Calculated properties

With r2SCAN+D3(BJ), we obtain for VMoSe3Te [No. 156] (on the lattice of TaMoSe3Te) a lowest optical phonon frequency at Γ (imaginary shown as negative) of 22.42 1/cm.